Ba4Hf3O10 (I4/mmm), +2.25% shear strain between [100] and [001]
functional: PET-OMat-S (machine-learned potential)
elastic strain energy: 1.598 meV atom⁻¹
tangential stress: 1.461 GPa

Ba$_{4}$BiAsO$_{8}$ (Cmmm), uniaxially strained by -1.5% along [100]
functional: MACE-MPA-0 (machine-learned potential)
elastic strain energy: 1.273 meV atom⁻¹
tension-positive uniaxial stress: -1.595 GPa

LaH2I (R-3m), +1.5% shear strain between [11-20] and [1-100]
functional: PET-MAD-S 1.6+D3(BJ) (machine-learned potential)
elastic strain energy: 0.508 meV atom⁻¹
tangential stress: 0.535 GPa

AlB$_{4}$N$_{5}$ (I$\bar{4}$), under biaxial strain of +3% in the (001) plane
functional: rSCAN
elastic strain energy: 24.27 meV atom⁻¹
mean in-plane stress σ$_{∥}$ (positive = tensile): 18.87 GPa